Calculated properties

Calculations on a complex of germanium on a lattice site and magnesium on a lattice site in C (Fd3̄m) (charge -1, spin 1/2, about Cs symmetry, nucleus: C with 4 C at 1.49 to 1.58 Å, 2.24 Å from the atom with the most spin, mean of 2 alike) with HSE06 yield a ¹³C hyperfine A-tensor eigenvalue closest to zero of 34.1 MHz, a middle principal component of the carbon-13 HFC tensor (ordered by magnitude) of 34.4 MHz, a largest-magnitude principal value of the ¹³C hyperfine tensor of 38.9 MHz and a core-polarization correction to the ¹³C Fermi-contact hyperfine coupling of -0.30 MHz.
Calculations on a Ga atom (bonded to 4 O at 1.83 to 1.94 Å) in amorphous oxide with a metal composition of In:Ga:Zn = 1:3:2 (defect-free, quenched sample 8) with HSE06 on r2SCAN geometries (remark: such values missed their lab check; a learned potential made the glass) yield a quadrupole interaction constant C_Q of the ⁷¹Ga nucleus of -27.8 MHz.
Calculations on the band of the Hf-Cl stretch of Cl bonded to Hf (one mode per cell) at the reacting site after the step O-H* + (O)2HfCl2* → (O)3HfCl* + HCl (earlier: HfCl4 binds at O-H and loses Cl as HCl, then the grafted group loses Cl as HCl to another O-H; one surface proton had also moved) on (001) facet of monoclinic HfO₂ hydroxylated to 7.6 bridging OH sites per nm² (1.1 nm² cell) with PBEsol (remark: not checked against measurements; the product may have lower forms) yield an IR intensity per cell with the field normal to the surface of 16 km/mol.
Calculations on an O atom (neighbours Ga at 1.82 Å (which has 4 O), Ga at 1.90 Å (3 O), Zn at 1.97 Å (4 O); 2.62 Å from the defect) at an O vacancy holding one H (charge +1; as H on metal; the missing O was bonded to 1 Ga and 2 Zn; nearest metals Zn at 1.8 Å, Ga at 1.8 Å, Ga at 2.8 Å, Zn at 2.9 Å and Zn at 3.4 Å) in amorphous In-Ga-Zn oxide (In:Ga:Zn = 1:3:6) with r2SCAN (remark: such values missed their lab check; a learned potential made the glass) yield a ¹⁷O quadrupole coupling constant (C_Q) of 4.61 MHz and an asymmetry parameter of the nuclear quadrupole interaction of 0.10.